DFT results

| Formula | System | Functional | Remark | Distance from the molecule-derived attacking H to the attacked Si site [Å] |
|---|---|---|---|---|
| organosilica glass (SiCOH) with Si:CH3 = 3:2 (model composition Si27C18O45H54) | reaction Si-CH3 + H2 → Si-H + CH4 of one molecule with one Si-CH3 bond, at one 1.84 Å bond picked for a low product, with the attacked Si bonded to 3 O and 1 C, and the leaving C to 3 H and 1 Si at angles of 107°, 112° and 113° to the bond, in the product | r²SCAN+rVV10 | the glass is a bond-switching model | 1.47 |
| hydrogenated amorphous silicon, with 10% H (modelled as H12Si108) | reaction Si-H + H2 → Si-H + H2 of one molecule with one Si-H bond, at one 1.5 Å bond picked for a low transition state, with the attacked Si bonded to 1 H and 3 Si, and the leaving H to 1 Si, in the product | r²SCAN+rVV10 | a learned potential made the glass | 1.50 |